* tetragonal Ni2B(211)/monoclinic Cu6Sn5(001) stack: r2SCAN+rVV10 ideal work of separation 2.87 J/m2, minimum distance across the interface d_min 2.14 Å, ΔΦ (Ni2B relative to Cu6Sn5) 0.848 eV